Simulation summary

## pristine Ru(0001) compared to a-Ta2O5 with a surface OH density of 4.7 per nm², initial uptake of bis(ethylcyclopentadienyl)ruthenium with no inhibitor, precursor pressure at the surface 10 Pa
transition-state theory on optB88-vdW//r2SCAN+rVV10 (no better than guessing on published processes) results
remark: r2SCAN+rVV10 missed its lab check on sticking probabilities; first steps on ideal surfaces, not a film's selectivity; one patch of a glass that a learned potential made; the limits are for a further step that takes 1 s or no time; the slab has a lower form; this approach missed its lab check on selectivity; uptake on Ru(0001) may be too high
log10 uptake-rate ratio, Ru(0001) over Ta2O5, at 150 °C (lower bound): 0.0
log10 uptake-rate ratio, Ru(0001) over Ta2O5, at 250 °C (lower bound): 0.0
log10(uptake rate on Ru(0001) / uptake rate on Ta2O5) at 150 °C, upper limit: 6.9
log10(uptake rate on Ru(0001) / uptake rate on Ta2O5) at 250 °C, upper limit: 5.8

## gas-phase dissociation AlMe(NMe2)2 → Al(NMe2)2 + CH3
PBE0-D3(BJ)//ωB97X-D3(BJ) results
remark: not checked against measurements
bond dissociation energy (BDE) at 0 K: 3.46 eV

## baddeleyite-type HfO2, F interstitial defect paired with a H interstitial defect, charge 0, C1 symmetry, local vibrational mode: the highest of 2, mainly a stretch of O-H
HSE06 at r2SCAN's lattice results
wave number within the harmonic approximation: 3670 1/cm

## pristine Mo(110), Si atom (in C2H6Si; bonded to 2 C, and to 3 Mo of the surface) of the adsorbed product of the step SiMe3* → SiMe2* + Me* (earlier: SiMe3(NMe2) dissociates at its bond to NMe2), θ = 0.89 nm⁻²
r2SCAN ΔSCF on r2SCAN+rVV10 geometries results
remark: its lab check passed, but had no case like this; the product may have lower forms
silicon 2p3/2 electron binding energy below the Fermi level after calibration against a single experimental peak: 99.22 eV

## zinc-blende CdS (F-43m), interstitial Cu
HSE06 + a hydrogenic model with r2SCAN's band mass results
remark: a lower state may be missing; less sure for a partly filled d or f shell; this method missed its lab check
(+1/0) defect level above the top of the valence band: 2.08 eV
donor ionization energy (+1/0): 0.03 eV

## amorphous multicomponent oxide with In, Ga and Zn cations in a mole ratio of 1:2:1, Zn atom (bonded to 4 O; 3.71 Å from the defect) at interstitial H (charge -1; as a hydroxyl; nearest metals Ga at 2.5 Å, Ga at 2.6 Å, Ga at 2.9 Å, Ga at 3.0 Å and Zn at 3.2 Å)
HSE06 on r2SCAN geometries results
remark: such values missed their lab check; a learned potential made the glass; metals trap two of the electrons, and in HSE06 such forms are almost never as stable as charge +1
C_Q(⁶⁷Zn): 16.7 MHz

## bixbyite In2O3 (Ia-3, #206), C atom occupying an In lattice site, at the 24d position, 6 × O at ⟨d⟩ = 2.19 Å, dopant-favourable limit of the growth conditions (Δμ_C = 0 eV, Δμ_In = -1.57 eV, zero = pure element)
r2SCAN with HSE06 band edges + a hydrogenic model with r2SCAN's band mass results
remark: not checked against measurements
defect formation energy at the valence band maximum (q = 0): 2.39 eV

## CHNH2* dissociation into NH2* and CH* on Ru(0001)
rev-vdW-DF2 results
remark: not checked against measurements
reaction energy E_rxn, non-interacting separate adsorbates: -0.76 eV

## gaseous Hf(OEt)⁺, singlet, cation of: ethoxohafnium
ωB97X-D3(BJ) results
Hirshfeld partial charge on hafnium: 0.95 e
Hirshfeld charge of the OEt ligand: 0.05 e

## 4-layer MoSe2 with AbA BcB CaC AbA stacking, site order bottom to top, uppercase = anion, symmetric double-gate doping, Tel = 300 K, fixed ions
rev-vdW-DF2 with spin-orbit coupling results
remark: not checked against measurements
layer-resolved hole fraction (layer 1 from the bottom, nh = 3×10¹³ cm⁻²): 0.12
layer-resolved hole fraction (layer 2 from the bottom, nh = 3×10¹³ cm⁻²): 0.26
layer-resolved hole fraction (layer 3 from the bottom, nh = 3×10¹³ cm⁻²): 0.35
layer-resolved hole fraction (layer 4 from the bottom, nh = 3×10¹³ cm⁻²): 0.27
layer-resolved hole fraction (layer 1 from the bottom, nh = 1×10¹³ cm⁻²): 0.05
layer-resolved hole fraction (layer 2 from the bottom, nh = 1×10¹³ cm⁻²): 0.25

## GaSb (F-43m), coherent twin boundary on (111), a rotation twin, with 10×10²⁰ free electrons per cm³
PBEsol on r2SCAN geometries results
remark: not checked against measurements
fault energy per unit area: 14.5 mJ/m²

## decomposition of surface-bound BHI2 to surface-bound BI2 and hydrogen adatom on Cu(111)
RPBE//rev-vdW-DF2 results
remark: only an estimate, as no saddle converged; the reactant is unbound in this method, so this means little
energy barrier for the surface reaction from the adsorbed initial state: 0.19 eV

## a-InGaZnO4 (cooling rate 3 K/ps), O atom (bonded to 1 Ga and 3 Zn; 2.73 Å from the defect) at interstitial H (charge -1; as H on metal; nearest metals Ga at 1.7 Å, Zn at 1.8 Å, Ga at 2.5 Å, In at 2.9 Å and In at 3.2 Å)
HSE06 on r2SCAN geometries results
remark: such values missed their lab check; a learned potential made the glass; usually not the lowest form at this charge
¹⁷O quadrupole coupling constant (C_Q): -3.38 MHz

## dissociative electron attachment to gas-phase RuF(CO)3 yielding Ru(CO)3⁻ + F
CCSD(T)//ωB97X-D3(BJ) results
remark: not checked against measurements
thermodynamic energy threshold E_thr at 0 K: 2.38 eV

## clean Si(001)-2×1, reaction AsH2C(CH3)3(g) → AsHC(CH3)3* + H* (dissociative adsorption) at the two atoms of one dimer (bare Si and bare Si), 2.36 nm² cell
HSE06-D3(BJ)//r2SCAN+rVV10 results
remark: r2SCAN+rVV10 missed its lab check on barriers
activation energy from the adsorbed state: 0.62 eV
saddle-point energy relative to the separated reactants: -1.11 eV
reverse activation energy: 1.65 eV

## reaction Al(CH3CH(CH2)CH3)2(dmap)* → Al(CH3CH(CH2)CH3)2* + dmap* on Al-terminated θ-CuAl2(001), dmap: 1-dimethylamino-2-propoxide
optB88-vdW//rev-vdW-DF2 results
remark: the same calculation in rev-vdW-DF2 missed its lab check; the barrier may be too low, as DFT didn't follow the whole path; DFT didn't follow the whole path
energy barrier for the surface reaction from the adsorbed initial state: 0.82 eV
ETS − E(gas-phase reactant): -1.15 eV